DFT results

We ran PBEsol+SOC on Ni$_{9}$Ga$_{2}$Ge (space group P$\bar{3}$m1) (remark: doubtful: it includes the strain energy of another functional's geometry) and found that its formation energy referenced to the Pm$\bar{3}$m phases of Ni$_{3}$Ge and Ni$_{3}$Ga is 1.165 meV per atom.